Calculated properties

Crystal	Functional	Remark	net atomic charge of Ru in the product from Hirshfeld population analysis [e]
RuH₂(PF₃)₃ + NH₃ → RuH₃(NH₂)(PF₃)₃ (gas phase, oxidative addition)	ωB97X-D3(BJ)	a species has a lower, rearranged form; a species is a high-lying triplet, not what would really form	0.03